DFT results

We ran DFT (r2SCAN) on FeNi2Cu (P4/mmm) and found that its largest atomic moment is 3.19 μB, its magnetisation is 1.19 T, its size of the spin polarisation at Fermi level is 54 % and its lead of parallel spins over the best other order is 44 meV per magnetic atom.
When ScTaO3S (P-1) is calculated with r2SCAN+rVV10, the energy of formation is -3.0 eV per atom.